Calculated properties

| formula | symmetry | system | functional | remark | result | experimental value |
|---|---|---|---|---|---|---|
| tetragonal Ca2AgInSe4 | I-42m | - | PET-OMAD-S (machine-learned potential) | - | elastic constant C44 2.14 GPa; isotropic Poisson ratio (VRH) 0.448; longitudinal sound velocity vl (polycrystalline) 3.319 km s⁻¹; S-wave velocity of the polycrystalline material 1.017 km s⁻¹; elastic-constant Debye temperature TD 110.1 K | - |
| Hf2V3Pt | R-3m | +0.75% uniaxial strain along [0001] | HSE06 | - | minimum optical phonon frequency ω_min at the Γ point (imaginary modes negative) 108.8 cm^-1 | - |
| trigonal ordered Cd0.875Hg0.125Se | P3m1 | - | Stillinger-Weber (force field) | - | shear modulus (VRH average) 29.44 GPa; aggregate Young's modulus Y (VRH) 74.59 GPa; elastic constant C11 94.60 GPa; elastic constant C12 34.60 GPa; elastic constant C13 30.66 GPa; elastic constant C33 98.55 GPa | - |
| rhombohedral ordered Cd0.8Zn0.2Se0.4Te0.6 | R3m | - | PBEsol | - | minimum optical phonon frequency ω_min at the Γ point (imaginary modes negative) 21.71 cm^-1 | - |
| LiNbIrGa | F-43m | - | BEEF-vdW | - | volume 15 Å³/atom | - |
| orthorhombic AgAl7 | Pmmm | - | r²SCAN | - | lattice parameter along the a axis 2.842 angstrom; cell length b 3.995 angstrom; c 11.40 angstrom; mass density 3.808 g/cm3; average distance from each atom to its closest neighbor 2.823 angstrom | - |
| tetragonal BaLuO2Cl | P4mm | - | PBEsol | - | static k value 8 | - |
| hexagonal W2AlC | P6_3/mmc | -0.75% biaxial strain in the (10-10) plane | r²SCAN | - | minimum optical phonon frequency ω_min at the Γ point (imaginary modes negative) 57.40 cm^-1 | - |
| In4Ga3P2As5 | R3m | - | PET-OMAD-S (machine-learned potential) | - | formation energy per atom -0.2 eV atom⁻¹ | - |
| cubic osmium disilicide | Fm-3m | - | r²SCAN | - | formation energy per atom -0.1 eV atom⁻¹ | OsSi2 (Cmce): formation enthalpy = -24.6 kcal/mol, or -0.356 eV/atom (298 K) |
| monoclinic Mg2ScPd2 | C2/m | - | r²SCAN | - | volume 18 Å³/atom | - |
| half-Heusler TaIrGe | - | +2.4% biaxial strain in the (110) plane | HSE06 | - | calculated minimum direct band gap 2.092 eV | - |
| tetragonal BaPtPb3 | I4mm | - | optB88-vdW | - | shear modulus (VRH average) 9.81 GPa; aggregate Young's modulus Y (VRH) 27.45 GPa; elastic constant C11 57.82 GPa; elastic constant C12 39.38 GPa; elastic constant C13 37.93 GPa; elastic constant C33 59.39 GPa | - |
| hexagonal boron tribromide | P6_3/m | at 3 GPa | DD-PBE0 | - | calculated VBM–CBM gap 5.7 eV | - |
| trigonal Hf2TiSiC4 | P3m1 | - | PBEsol | doubtful | direction-averaged optical dielectric constant 14.25; polarization-averaged long-wavelength refractive index 3.775 | - |
| orthorhombic Sc2HfN3 | Immm | - | r2SCAN+rVV10 | - | electronic density of states near the Fermi level (within about 0.2 eV) 0.170 states/eV per atom | - |
| tetragonal RuCo3Al4 | P4/mmm | - | OFR2 | - | volume 12 Å³/atom | - |
| orthorhombic WGeSi | Cmmm | - | r2SCAN+SOC | - | volume 14 Å³/atom | - |
| tetragonal Nb2Fe | I4/mcm | - | PBEsol | - | elastic constant C33 308.5 GPa; elastic constant C44 53.87 GPa; isotropic Poisson ratio (VRH) 0.378; longitudinal sound velocity vl (polycrystalline) 5.721 km s⁻¹; S-wave velocity of the polycrystalline material 2.533 km s⁻¹; elastic-constant Debye temperature TD 343.6 K | - |
| tetragonal YCuIn3 | I4mm | - | HSE06 | - | electronic density of states near the Fermi level (within about 0.2 eV) 0.186 states/eV per atom | - |
| BaMn2Sb2 | I4/mmm | +3% uniaxial strain along [100] | MACE-MPA-0 (machine-learned potential) | not the ground state | volume 27 Å³/atom | - |
| rhombohedral AgZnSH | R-3m | - | HSE06 | - | volume 16 Å³/atom | - |
| tetragonal ordered Rb1.5K0.5Po | P-4m2 | - | PBEsol+SOC | - | average electron effective mass 0.22 m_0 | - |
| rhombohedral LuAl2Ga2N5 | R3m | - | SevenNet-l3i5 (machine-learned potential) | doubtful: the cell is unstable against strain in DFT | K0 169 GPa | - |
| W2Nb2SSe7 | P3m1 | - | LAK | doubtful: it includes the strain energy of another functional's geometry | formation energy per atom -0.7 eV atom⁻¹ | - |
| tetragonal CsCdP | P4/nmm | - | PET-OMat-S+D3(BJ) (machine-learned potential) | - | formation energy per atom -0.4 eV atom⁻¹ | - |
| tetragonal SrYSi | P4/nmm | on the lattice of SrYGa | MS-B86bl | - | electronic density of states near the Fermi level (within about 0.2 eV) 0.866 states/eV per atom | - |
| trigonal K2H2I3Br | P3m1 | - | r²SCAN | - | direction-averaged optical dielectric constant 2.560; polarization-averaged long-wavelength refractive index 1.600; birefringence (ne − no) 0.329 | - |
| trigonal Ni2Ga2Sn | P-3m1 | -4.5% biaxial strain in the (0001) plane | r²SCAN | - | relative change in the (0001) interplanar spacing 4.461 % | - |
| tetragonal AlB2N3 | I-4m2 | +0.75% biaxial strain in the (110) plane | r²SCAN | - | volume 7 Å³/atom | - |
| wolframite-type ScTaO4 | P2/c | +2% uniaxial strain along [100], other dimensions held | HSE06 | - | calculated minimum direct band gap 5.679 eV | - |
| HfRh2Fe | P4/mmm | - | PBEsol | not the ground state | calculated VBM–CBM gap 0.0 eV | - |